Simulation summary

According to optB88-vdW//rev-vdW-DF2, layer of Zn adatoms on the (111) surface of Cu (supercell area of 0.9 nm²) (remark: not checked against measurements) has a mean adsorption energy (per adsorbate, negative for favorable adsorption) at a surface density of 1.1 nm⁻² of -1.08 eV and a mean adsorption energy (per adsorbate, negative for favorable adsorption) at a surface density of 17.7 nm⁻² of -1.37 eV.